{"compound": "Mg4Pd3Cu", "space_group": "R-3m", "method": "PET-OMat-S (machine-learned potential)", "G_Hill [GPa]": 20.75, "VRH Young's modulus [GPa]": 57.63, "stiffness matrix element C11 [GPa]": 142.7, "stiffness matrix element C12 [GPa]": 66.56, "stiffness matrix element C13 [GPa]": 49.69, "stiffness matrix element C33 [GPa]": 160.1}
{"compound": "Ir3Fe", "space_group": "Cmcm", "system": "+2% biaxial strain in the (001) plane", "method": "DFT (PBEsol)", "a [angstrom]": 5.487, "length of lattice vector b [angstrom]": 9.483, "c-axis lattice parameter [angstrom]": 4.210, "theoretical density [g/cm³]": 19.18, "mean nearest-neighbour distance [angstrom]": 2.611, "smallest first-neighbour distance of iridium [angstrom]": 2.610, "expt.": "unstrained Ir3Fe (chengdeite, Pm-3m): density = 19.3 g/cm³ (X-ray density)"}
{"compound": "C4H4TlI3N2", "space_group": "P-1", "system": "under 4 GPa", "method": "r2SCAN+D3(BJ)", "volume per atom [Å3/atom]": 16.4}
{"compound": "Ti5Co6Cu", "space_group": "Immm", "method": "DFT (PBEsol)", "elastic Debye temperature θ_D [K]": 383.9}
{"compound": "Co6PtGe4", "space_group": "P3m1", "system": "+3% biaxial strain in the (0001) plane, other dimensions held", "method": "DFT-LDA", "magnetic moment [μ_B/atom]": 0.30}
{"compound": "AgNi3Sn3", "space_group": "Cm", "method": "r2SCAN meta-GGA", "average Ag-site bond length (12 nearest neighbors) [angstrom]": 2.977}
{"compound": "ordered In0.625Ga0.375As", "space_group": "Pm", "method": "HSE06 hybrid DFT", "calculated minimum direct band gap [eV]": 0.456}
{"compound": "BaSrCu2Se2F2", "space_group": "P4mm", "method": "SevenNet-l3i5 (machine-learned potential)", "remark": "without LO-TO splitting", "maximum zone-center phonon frequency (no LO-TO splitting) [cm⁻¹]": 267}
{"compound": "UNCl", "space_group": "P4/nmm", "system": "uniaxial [001] strain of +3%", "method": "DFT (PBEsol)", "remark": "doubtful", "calculated VBM–CBM gap [eV]": 0.00}
{"compound": "KCoO2", "space_group": "R-3m", "method": "PET-MAD-S 1.6+D3(BJ) (machine-learned potential)", "stiffness matrix element C44 [GPa]": 71.70, "ν_H": 0.246, "longitudinal sound velocity v_l (polycrystalline) [km s⁻¹]": 7.309, "aggregate shear-wave velocity V_S [km s⁻¹]": 4.243, "elastic Debye temperature θ_D [K]": 632.3}
{"compound": "tausonite (SrTiO3)", "method": "HSE06 hybrid DFT", "calculated minimum direct band gap [eV]": 3.626, "expt.": "smallest direct gap = 3.75 eV (cubic perovskite, Γ-Γ)"}
{"compound": "Al5PAs2Sb2", "space_group": "I-4m2", "method": "DFT (PBEsol)", "stiffness matrix element C13 [GPa]": 49.70, "stiffness matrix element C33 [GPa]": 96.57, "stiffness matrix element C44 [GPa]": 44.65, "ν_H": 0.273, "Vickers hardness (empirical model) [GPa]": 5.313, "longitudinal sound velocity v_l (polycrystalline) [km s⁻¹]": 5.487}
{"compound": "Ag2HfSeO6", "space_group": "Fm-3m", "method": "mBJ", "conduction-band effective mass [m_e]": 0.47}
{"compound": "Mo4AuGeC2", "space_group": "P-6m2", "method": "DFT (PBEsol)", "DOS near E_F (about ±0.2 eV) [states/eV per atom]": 0.569, "G_Hill [GPa]": 83.08, "VRH Young's modulus [GPa]": 222.9, "stiffness matrix element C11 [GPa]": 347.1, "stiffness matrix element C12 [GPa]": 146.2, "stiffness matrix element C13 [GPa]": 196.9}
{"compound": "CdGa2O4", "space_group": "P-42m", "method": "rSCAN", "conduction-band effective mass [m_e]": 0.27}
{"compound": "MnGe", "space_group": "P6/mmm", "system": "no spin", "method": "DFT-LDA", "volume per atom [Å3/atom]": 13.6}